Q: What does r2SCAN meta-GGA give for the (10-14) surface of AgZnAl2 [R-3m]?
A: The electron work function is 4.27 eV.

Q: What does r2SCAN meta-GGA give for the Fe₂Co₅Al(041) surface [Pbam, #55]?
A: The electron work function is 4.84 eV.

Task: estimate the r2SCAN meta-GGA result for the Nb₆Cu₇(202̄5) surface [R3̄m, #166].
Answer: electron work function 4.20 eV

Task: estimate the r²SCAN+rVV10 result for the TiZnGa₂(212) surface [P4/mmm, #123].
Answer: electron work function 4.33 eV

Task: estimate the r2SCAN meta-GGA result for the Zr₅C₃As₂(011̄8) surface [R3̄m, #166].
Answer: electron work function 3.32 eV

Task: estimate the r2SCAN meta-GGA result for the OsB(112̄0) surface [P6̄m2, #187].
Answer: electron work function 4.84 eV

Task: estimate the r²SCAN+rVV10 result for the Hf₂TaMn₃(101̄0) surface [P6₃/mmc, #194].
Answer: electron work function 3.93 eV

Q: What does r2SCAN meta-GGA give for the TaNbC₂(101̄4) surface [R3̄m, #166]?
A: The electron work function is 3.62 eV.

Task: estimate the r²SCAN+rVV10 result for the Li₂CdSb(111) surface [Fm3̄m, #225].
Answer: electron work function 3.69 eV

Task: estimate the r2SCAN meta-GGA result for the V₃Ru₄Si(011̄5) surface [R3̄m, #166].
Answer: electron work function 4.15 eV

Task: estimate the DFT (PBEsol) result for the (001) surface of Hf2Nb2C3 [C2/m].
Answer: electron work function 3.61 eV

Task: estimate the r2SCAN meta-GGA result for the IrZn₄(121) surface [I4/m, #87].
Answer: electron work function 4.64 eV

Task: estimate the r2SCAN meta-GGA result for the La₂Ni₃Ir(011̄5) surface [R3̄m, #166] (ISPIN = 1).
Answer: electron work function 2.68 eV

Q: What does r2SCAN meta-GGA give for the HfTa₂C₂(001) surface [Immm, #71]?
A: The electron work function is 2.77 eV.

Q: What does r2SCAN meta-GGA give for the (0001) surface of Li2Cu3Ga [R-3m]?
A: The electron work function is 3.76 eV.

Task: estimate the r²SCAN+rVV10 result for the Ca₃Pd₂Ga₉(100) surface [Immm, #71].
Answer: electron work function 4.04 eV

Q: What does r2SCAN meta-GGA give for the TiNbIr₂(102) surface [P4/mmm, #123]?
A: The electron work function is 4.26 eV.

Q: What does r2SCAN meta-GGA give for the (11-20) surface of Mn3Co2 [R-3m]?
A: The electron work function is 4.55 eV.

Q: What does r2SCAN meta-GGA give for the LiPdAl₂(110) surface [Fm3̄m, #225]?
A: The electron work function is 3.70 eV.

Task: estimate the r2SCAN meta-GGA result for the (110) surface of Nd2CuGe3 [Fmmm].
Answer: electron work function 3.73 eV

Task: estimate the r2SCAN meta-GGA result for the Ti₂TaC₃(010) surface [Immm, #71].
Answer: electron work function 3.86 eV

Q: What does r2SCAN meta-GGA give for the Sc₂TiN₃(001) surface [I4/mmm, #139]?
A: The electron work function is 2.02 eV.

Task: estimate the r2SCAN meta-GGA result for the CuRhTe₄(100) surface [P2/m, #10].
Answer: electron work function 5.16 eV

Task: estimate the r2SCAN meta-GGA result for the PmIrSi₂(001) surface [Cmcm, #63].
Answer: electron work function 4.03 eV